First-principles data

| Compound | Case | Method | Remark | Vertical transition level relative to the valence band maximum of InP, q = +1 → 0 [eV] | Relaxation energy after the vertical transition from charge +1 to 0 [eV] | Vertical transition level relative to the valence band maximum of InP, q = 0 → +1 [eV] | Relaxation energy after the vertical transition from charge 0 to +1 [eV] | ΔQ (+1/0) [amu^½ Å] |
|---|---|---|---|---|---|---|---|---|
| V_P near the HfO2/InP(001) interface with In termination | 4.9 Å into the InP from interface 2, the lower cation-terminated (001) face of InP against HfO2, at a site bonded to 4 In | hybrid DFT (HSE06) | one site in one model; a metastable level; this method missed its lab check | 1.51 | 0.45 | 0.50 | 0.55 | 8.5 |